Calculated properties

[HSE12+SOC] Na3TeF in Pm-3m, -2.4% biaxial strain in the (001) plane (remark: without LO-TO splitting): ω_max(Γ) = 278 cm^-1